monoclinic Re1 S2 Se2 W1 in Pm was studied in PBE+D3(BJ), where its volume equals 18.6 Å³ per atom.
Within r2SCAN, ZrTi3Si4 in Cmc21 (-1.5% biaxial strain in the (100) plane) is found to have a lattice constant a of 7.431 Å, a lattice constant b of 10.02 Å, a lattice constant c of 6.554 Å, a density of 4.727 g/cm³, a mean distance to the nearest neighbour of 2.484 Å and a shortest distance from Zr to its first shell of neighbours of 2.612 Å.
rhombohedral Al1 In6 P7 in R3m was studied in revPBE+D3(BJ), where its hole mass (harmonic mean over directions) equals 0.183 m_e.
rock-salt HgTe in Fm-3m was studied in PBEsol, where its density of states at the Fermi level equals 0.558 states/eV per atom and its mean Fermi velocity equals 8.860 10⁵ m/s.
Within PET-OMAD-S (machine-learned potential), cubic Ge3 Na1 in Pm-3m is found to have a bulk modulus of 52 GPa.
Within PBEsol, ZrMoO5 in Pm (-1% biaxial strain in the (010) plane) (remark: doubtful) is found to have a mean electron mass of 0.89 electron masses.
rhombohedral ordered Mg0.2Zn0.8S in R3m (cell parameters taken from CdZn4S5) was studied in PBEsol, where its mean distance to the nearest neighbour equals 2.347 Å and its mean distance from the Mg site to its 4 nearest neighbours equals 2.421 Å.
Within PET-OMat-S+D3(BJ) (machine-learned potential), HfZrSi2O8 in I-4m2 is found to have a volume of 10.9 Å³ per atom.
Within optB88-vdW, trigonal Bi1 Hg1 N1 Si1 in P3m1 is found to have an energy of formation of 0.46 eV per atom.
orthorhombic Au1 Co1 Fe1 Pd1 in Pmmm (shear strain of +1.5% between the [001] and [100] directions) was studied in PBEsol, where its density of states within about 0.2 eV of the Fermi level equals 0.862 states/eV per atom, its mean Fermi velocity equals 3.133 10⁵ m/s, its spin polarisation near the Fermi level equals -68.46 %, its largest spin moment on one atom equals 3.009 μB, its energy relative to the unstrained cell equals 1.174 meV/atom and its shear stress equals 1.903 GPa.
Within PBE, tetragonal Cd2 Cu1 Ga1 S4 in I-42m ((100) in-plane biaxial strain of -3.6%) (remark: without LO-TO splitting) is found to have a top optical phonon of 321 cm⁻¹.
Within PBEsol, trigonal Al3 N4 Y1 in P3m1 is found to have a lowest optical phonon at the zone centre (negative if imaginary) of 76.07 cm⁻¹, a mean electronic relative permittivity of 5.758, a long-wavelength refractive index (mean over directions) of 2.400 and a birefringence (extraordinary less ordinary index) of -0.105.
Within PBE+U, TmGd2Ag3Ga8 in Immm is found to have a lattice constant a of 4.355 Å, a lattice constant b of 9.575 Å and a lattice constant c of 13.04 Å.
Within PBEsol, monoclinic ordered CuGa0.5Al0.5O2 in P2/m (remark: doubtful) is found to have a hole mass (harmonic mean over directions) of 1.047 m_e.
Within LDA, trigonal Mg2 O3 Zn1 in P-3m1 (remark: without LO-TO splitting) is found to have a top optical phonon of 635 cm⁻¹.
Within PBE, rhombohedral Ba2BiTaO6 (biaxially strained by +2% in the (0001) plane, cell otherwise fixed) is found to have a mean distance to the nearest neighbour of 2.227 Å, a shortest distance from Ta to its first shell of neighbours of 2.030 Å and a longest distance from Ta to its first shell of neighbours of 2.030 Å.
Within PBEsol, an ultrathin sheet of ordered In0.5Ga0.5Te (remark: doubtful) is found to have an ionization potential of 5.30 eV.
Within PBE+U, Eu2Ni5Cu5 in Pmmm is found to have a volume of 14.9 Å³ per atom.
Within PBEsol, tetragonal Au1 Fe6 Pt1 in P4/mmm is found to have a net moment of 2.02 μB per atom.
monoclinic ordered Sn0.5Ge0.5Sb2Te4 in Cm ((100) in-plane biaxial strain of -0.5%) was studied in PBE+D3(BJ), where its energy relative to the unstrained cell equals 0.345 meV/atom and its mean in-plane stress, positive in tension equals -0.360 GPa.
trigonal Ge5 Si1 in P3m1 (biaxially strained by +2% in the (0001) plane, cell otherwise fixed) was studied in PET-MAD-S 1.6 (machine-learned potential), where its lowest optical phonon at the zone centre (negative if imaginary) equals 57.70 cm⁻¹.
Sn4ZnS5 in I4/mmm (at 1.5 GPa) was studied in rev-vdW-DF2, where its calculated band gap equals 0.00 eV.
An ultrathin sheet of Nb1 S8 W3 was studied in r2SCAN, where its work function equals 5.89 eV.
orthorhombic Bi1 Ga1 S2 Te1 in Imm2 was studied in mBJ (remark: doubtful), where its mean electron mass equals 1.06 electron masses.